compound; symmetry; functional; remark; maximum zone-center phonon frequency (no LO-TO splitting) [cm-1]
Ti3VCN3; R3m; PET-MAD-S 1.6 (machine-learned potential); without LO-TO splitting; 645